At the HSE06 on r2SCAN geometries level, an O atom (bonded to 1 In and 2 Ga; 3.50 Å from the defect) at an O vacancy holding one H (charge +1; as H on metal; the missing O was bonded to 2 In and 1 Ga; nearest metals In at 2.1 Å, In at 2.2 Å, Ga at 2.9 Å, Zn at 3.8 Å and Zn at 4.1 Å) in low-density a-InGaZnO4 model with ρ = 5.53 g·cm⁻³ (remark: such values missed their lab check; a learned potential made the glass) shows a quadrupole coupling C_Q of ¹⁷O of 4.53 MHz.